Calculated properties

| compound | system | theory | remark | result |
|---|---|---|---|---|
| the reaction HCl* → Cl* + H* on Al-terminated D023-ZrAl3(110) | - | rev-vdW-DF2 | not checked against measurements | reaction energy with each species adsorbed separately -1.85 eV |
| cyclo[C(O)CH$_{2}$CH$_{2}$CCHCH$_{2}$CH$_{2}$CH]* + O* → cyclo[C(O)CCH$_{2}$CH$_{2}$CHCCH$_{2}$CH$_{2}$]* + OH* on Pt(111) | - | rev-vdW-DF2 | not checked against measurements | reaction energy with each species adsorbed separately -0.08 eV |
| surface reaction H$_{2}$O(ads) → OH(ads) + H(ads) on Rh(111) precovered with 1.9 ethylcyclopentadienyl groups per nm² | surface cell area 1.57 nm² | r2SCAN+rVV10//rev-vdW-DF2 | not checked against measurements; the slab's lower magnetic state isn't used | reaction energy with each species adsorbed separately -0.25 eV |
| 2×1-reconstructed Si(001) with all other surface sites terminated by H | reaction Ga(CH3)2* + H* → GaCH3* + CH4(g) (elimination from an adsorbed fragment; the group's CH3 leaves with the other site's H, and its Ga atom bonds to that site) at neighbouring atoms of two dimers in one row (Si-Ga(CH3)2 and Si-H), 2.36 nm² supercell | r2SCAN+rVV10 | not checked against measurements | reaction energy to the separated products 0.39 eV; energy change to the adsorbed products, before desorption 0.25 eV; desorption energy E$_{des}$ of the gaseous product 0.14 eV |